| crystal | method | E_c(InAs) - E_c(In0.6875Ga0.3125As) [eV] | E_v(In0.6875Ga0.3125As) - E_v(InAs) [eV] | theoretical band gap E_g of In0.6875Ga0.3125As [eV] | theoretical band gap E_g of InAs [eV] |
|---|---|---|---|---|---|
| In0.6875Ga0.3125As/InAs on GaP0.0625Sb0.9375(001) | HSE06 + SOC | -0.017 | 0.074 | 0.244 | 0.302 |